crystal; case; functional; remark; infrared intensity I⊥ (per cell, field perpendicular to the surface plane) [km/mol]
bare silicon (001) surface with a 2×1 reconstruction; "band of the scissor of SiH2 bonded to two Si (mixed with the scissor of SiH2 bonded to Si; one mode per cell) at the reacting site after the step Si2H6(g) → Si2H5* + H* (at the two atoms of one dimer (bare Si and bare Si)), 2.4 nm² cell"; PBEsol; "not checked against measurements; the product may have lower forms"; 40